Calculated properties

DFT-PBEsol predicts that ordered LiMgAs0.5P0.5 (P-4m2) (2/2 superlattice) has a calculated bandgap of 1.30 eV.

DFT-PBEsol gives ordered In0.5Ga0.5As0.5P0.5 (P-4m2) (ε_[001] = -1.5%, uniaxial) a calculated bandgap of 0.41 eV.

DFT-HSE06 predicts that ordered FrBr0.75I0.25 (Cmmm) has a calculated bandgap of 4.60 eV.

DFT-HSE06 gives Ca3Al2Te6 (R3) ((0001) in-plane biaxial strain of -2%) a calculated bandgap of 1.76 eV.

DFT-HSE06 gives Ga3Bi3Te4Se2 (P-1) a calculated bandgap of 0.31 eV.

DD-r2SCANH predicts that KPbIrH6 (P3m1) has a calculated bandgap of 3.37 eV.

v2-sregTM gives Ag2In (Cmcm) (+0.75% biaxial strain in the (001) plane) a calculated bandgap of 0.00 eV.

DFT-PBEsol predicts that ordered InP0.25As0.5Sb0.25 (P-4m2) has a calculated bandgap of 0.00 eV.

DFT-PBEsol predicts that ScZrCu2 (P4mm) has a calculated bandgap of 0.00 eV.

DFT-PBEsol gives Zn2SeTe (R-3m) (on the lattice of Sn2SeTe) a calculated bandgap of 0.00 eV. When unstrained ZnSe0.5Te0.5 (alloy, F-43m) is measured, the band gap is 2.3 eV.

DFT-r2SCAN gives LaIrSn3 (I4mm) a calculated bandgap of 0.00 eV.

HSE12s predicts that YAg2GaS4 (I-4) has a calculated bandgap of 2.88 eV.

v2-sregTM predicts that Ti2ZrS4Se2 (P3m1) (+0.5% biaxial strain in the (0001) plane) (remark: doubtful: the gap is so narrow that the bands may be crossed or inverted) has a calculated bandgap of 0.06 eV.

SCAN gives BaGe2 (R-3m) (on the lattice of SrGe2) a calculated bandgap of 0.00 eV. In experiments on unstrained BaGe2 (orthorhombic, Pnma), the band gap is 1.0 eV.

DFT-r2SCAN gives MgLuAlO4 (Imma) (+2% uniaxial strain along [010], other dimensions held) a calculated bandgap of 3.62 eV.

DFT-HSE06 predicts that Pb4PBiO (I4mm) (at the lattice parameters of Ba4PBiO) has a calculated bandgap of 0.42 eV.